Task: estimate the r2SCAN+rVV10 result for XeF2 adsorbed on α-cristobalite SiO2(101) with 2.4 OSiMe3 and 2.4 OH per nm² (coverage 0.61 per nm², intact) (remark: not checked against measurements; distant slab atoms move, so it may depend on the cell's size; one of several forms of this termination; at best metastable, as a reacted form is lower in r2SCAN+rVV10).
Answer: E<sub>ads</sub> (negative for stable adsorption) -0.61 eV

Task: estimate the HSE06-D3//r2SCAN+rVV10 result for acetic acid adsorbed on fluorinated bixbyite Y2O3(111), with 3.1 bridging F per nm² (molecularly adsorbed at 0.52 per nm²) (remark: not checked against measurements; at best metastable, as a reacted form is lower in r2SCAN+rVV10).
Answer: E<sub>ads</sub> (negative for stable adsorption) -1.47 eV

Task: estimate the r2SCAN+rVV10 result for BCl3 adsorbed on bare GaAs(110) (coverage 0.74 per nm², intact) (remark: this method missed its lab check).
Answer: E<sub>ads</sub> (negative for stable adsorption) -1.08 eV

Task: estimate the rev-vdW-DF2 result for BHCl<sub>2</sub>* on Mo(110) (remark: this method missed its lab check).
Answer: adsorption energy (negative values indicate binding) -2.41 eV and E<sub>form</sub> (ref. HCl(g), BH<sub>3</sub>(g), H<sub>2</sub>(g)) -4.19 eV

Task: estimate the RPBE//rev-vdW-DF2 result for SiCl<sub>4</sub> adsorbed on the Si-terminated (112) surface of tetragonal MoSi<sub>2</sub> (remark: the same calculation in rev-vdW-DF2 missed its lab check).
Answer: adsorption energy (negative values indicate binding) 0.23 eV and E<sub>form</sub> (ref. HCl(g), SiH<sub>4</sub>(g), H<sub>2</sub>(g)) -2.52 eV

Task: estimate the RPBE//rev-vdW-DF2 result for CoCl2 adsorbed on Co/Si-terminated CoSi(100) (remark: the same calculation in rev-vdW-DF2 missed its lab check).
Answer: adsorption energy (negative values indicate binding) -2.61 eV and formation energy relative to Co(s), HCl(g) and H<sub>2</sub>(g) -1.68 eV

Task: estimate the RPBE result for atomic N adsorbed on Ru(0001), with a quarter layer of O in hcp hollows (2×2) (areal density of adsorbates: 0.99 nm⁻²) (remark: not checked against measurements).
Answer: E<sub>ads</sub> (negative for stable adsorption) -5.13 eV and energy of adsorption from half an isolated N<sub>2</sub> molecule -0.06 eV

Task: estimate the RPBE-D3//r2SCAN+rVV10 result for H<sub>2</sub> on Si(111) terminated by one H atom per surface Si atom (molecularly adsorbed at 0.87 per nm²) (remark: not checked against measurements).
Answer: E<sub>ads</sub> (negative for stable adsorption) -0.05 eV

Task: estimate the ωB97M-V//r2SCAN+rVV10 result for WCl<sub>5</sub> on F-terminated monoclinic HfO<sub>2</sub>(-111), 18.3 F per nm² (molecularly adsorbed at 0.76 per nm²) (remark: not checked against measurements; the surface is metastable, as it has a lower form; a bond of the surface opens).
Answer: E<sub>ads</sub> (negative for stable adsorption) -1.37 eV

Task: estimate the ωB97M-V//r2SCAN+rVV10 result for trimethyl(pyrrolidino)silane adsorbed on β-Si3N4(0001) with 6.0 F and 6.0 NH per nm² (molecularly adsorbed at 0.67 per nm²) (remark: not checked against measurements).
Answer: E<sub>ads</sub> (negative for stable adsorption) -0.63 eV

Q: What does RPBE//rev-vdW-DF2 give for NH<sub>3</sub>* on Rh(211) (remark: the same calculation in rev-vdW-DF2 missed its lab check)?
A: The adsorption energy (negative values indicate binding) is -0.71 eV.

Q: What does RPBE-D3//r2SCAN+rVV10 give for HF on F-terminated monoclinic ZrO<sub>2</sub>(-111), 18.0 F per nm² (molecularly adsorbed at 0.75 per nm²) (remark: not checked against measurements; the surface is metastable, as it has a lower form)?
A: The E<sub>ads</sub> (negative for stable adsorption) is -0.30 eV.

Q: What does r2SCAN+rVV10//rev-vdW-DF2 give for SiH<sub>4</sub> adsorbed on the (010) surface of ScSi with mixed Sc/Si termination (lattice parameters c < a < b) (remark: the same calculation in rev-vdW-DF2 missed its lab check)?
A: The adsorption energy (negative values indicate binding) is -1.17 eV.

Task: estimate the HSE06-D3//r2SCAN+rVV10 result for BH<sub>3</sub> adsorbate on a bare germanium (100) substrate, p(2×2) buckled-dimer surface (molecularly adsorbed at 0.78 per nm²) (remark: the same calculation in r2SCAN+rVV10 missed its lab check; counts from the monomer, though the vapour can be largely dimers).
Answer: E<sub>ads</sub> (negative for stable adsorption) -1.46 eV

Task: estimate the rev-vdW-DF2 result for SiMe2(NMe2)2 adsorbed on bare Cu(111) (molecularly adsorbed at 1.14 per nm²) (remark: the same calculation in r2SCAN+rVV10 missed its lab check).
Answer: E<sub>ads</sub> (negative for stable adsorption) -0.82 eV

Task: estimate the rev-vdW-DF2 result for BuOH adsorbed on TiN(111), with a full layer of O in the places of the next N (molecularly adsorbed at 1.08 per nm²) (remark: not checked against measurements; an idealized termination; a bond of the surface opens).
Answer: E<sub>ads</sub> (negative for stable adsorption) -0.62 eV